compound; case; method; remark; transition-state Bader charge of the reacting carbon atom [e]
hydroxylated α-cristobalite SiO₂(101) (single silanols, 4.9 OH/nm²); "reaction O-GaEt2* + H → O-GaEt(CH2CH2)* + H2 (hydrogen abstraction by a radical; following O-H* + GaEt3 → O-GaEt2* + C2H6; the grafted Ga is bonded to one O and one OH of the surface), 1.63 nm² supercell"; r2SCAN+rVV10; charges from the smooth valence density; -0.07